Simulation summary

An Au_Pd center in Mg2 Pd1 Y1 in Cmcm, orthorhombic (site fraction 1/6) was studied in BEEF-vdW, where its energy of substitution equals 0.15 eV.
Within r²SCAN+rVV10, a Si_As center (7-fold site) in As2 Ca1 in Pnma, orthorhombic (site fraction 1/16) (remark: doubtful: it includes the strain energy of another functional's geometry) is found to have an energy of substitution of 1.00 eV.
Within GGA-PBEsol, a Zn_Ga center in Au5 Ga2 Ge2 in C2/m, monoclinic (site fraction 1/6) is found to have an energy of substitution of 0.08 eV.
Within MACE-MPA-0 (machine-learned potential), an As_O center (site 2 of 2) in Ag4 O4 S1 Te1 in P213, cubic (site fraction 1/16) is found to have an energy of substitution of 3.36 eV.
Within PET-MAD-S 1.6 (machine-learned potential), a Ge_Si center (site 7 of 10) in Si5 Sn2 in P1, triclinic (site fraction 1/20) is found to have an energy of substitution of -0.06 eV.
A Ni_Pt center in Ir1 Pt2 Ti1 in P4/mmm, tetragonal (site fraction 1/16) was studied in HSE, where its energy of substitution equals 0.70 eV.
A Ca_Ba center in Ba6 Hf1 O8 in Fm-3m, cubic (site fraction 1/12) was studied in PET-OMat-S (machine-learned potential), where its energy of substitution equals -0.39 eV.
Within r²SCAN+D3(BJ), a Br_S center (site 5 of 6) in anorpiment (As2S3) in P-1, triclinic (site fraction 1/24) is found to have an energy of substitution of 0.44 eV.
Within r²SCAN, a Li_Mg center in Ga1 Mg1 Pt2 in I4/mmm, tetragonal (site fraction 1/8) is found to have an energy of substitution of -0.09 eV.
An Au_Co center in Co1 Pd3 Si4 in Pm, monoclinic (site fraction 1/4) was studied in GGA-PBEsol, where its energy of substitution equals 1.50 eV.
Within GGA-PBEsol, Zn substituting for Pd in Sc4RhPd2In in R-3m (1 in 8) is found to have an energy of substitution of 0.93 eV.
Within PET-MAD-S 1.6 (machine-learned potential), a Se_Te center in Co2 La5 Te1 in Fmmm, orthorhombic (site fraction 1/4) is found to have an energy of substitution of -0.39 eV.
Within HSE, a S_Se center (site 1 of 2) in As1 Se3 Y4 in Cmmm, orthorhombic (site fraction 1/12) (remark: doubtful: it includes the strain energy of another functional's geometry) is found to have an energy of substitution of -0.22 eV.
A Zn_Tl center (site 1 of 2) in Br3 Rb1 Tl1 in R-3, rhombohedral (site fraction 1/6) was studied in LDA (remark: doubtful: it includes the strain energy of another functional's geometry), where its energy of substitution equals -0.37 eV.
A Pd_Nb center in Nb3 S4 in P63/m, hexagonal (site fraction 1/12) was studied in r²SCAN, where its energy of substitution equals 2.46 eV.
Within GGA-PBEsol, a Mn_Co center in Al1 Co1 Fe1 Ni1 in F-43m, cubic (site fraction 1/8) is found to have an energy of substitution of 0.49 eV.